Calculated properties

1. a free-standing (001) film of 12 cation layers cut from polar orthorhombic (Pca21) Hf0.5Zr0.5O2, polar axis c, Hf and Zr in alternate planes, with 1 × (OH⁻ added on the positive face and H⁺ added on the negative face) per 26 Å² cell: r²SCAN+rVV10 (remark: not checked against measurements) change from the bulk in the spacing between cation layers 1 and 2 (counted from the polarization's positive face) -4.0 %, change from the bulk in the spacing between cation layers 2 and 3 (counted from the polarization's positive face) -0.6 %, change from the bulk in the spacing between cation layers 3 and 4 (counted from the polarization's positive face) -0.4 %, change from the bulk in the spacing between cation layers 4 and 5 (counted from the polarization's positive face) -0.2 %, change from the bulk in the spacing between cation layers 5 and 6 (counted from the polarization's positive face) -0.2 %, change from the bulk in the spacing between cation layers 6 and 7 (counted from the polarization's positive face) -0.1 %